Simulation summary

Mo [Im-3m], interstitial C paired with interstitial O, supercell of 108 sites, pair distance 2.90 Å, 1 shared host neighbour, C with 6 and O with 5 neighbouring Mo
functional: RPBE on rescaled r2SCAN geometries
remark: not checked against measurements; the interaction reaches far, so further shells and periodic images may matter
binding energy (positive if they attract): 0.428 eV

Cu [Fm-3m], Ir-H pair (Ir on Cu's site and interstitial H), 108-site supercell
functional: r2SCAN meta-GGA
remark: not checked against measurements
binding energy (of the most stable configuration found, positive if they attract): 0.140 eV

Ru [P63/mmc], B-N pair (interstitial B and interstitial N), 96-site supercell, 2.49 Å apart, sharing 3 host neighbours, B beside 6 Ru, N beside 6 Ru
functional: RPBE on rescaled r2SCAN geometries
remark: not checked against measurements; may not be converged with the cell's size
binding energy (positive if they attract): -0.281 eV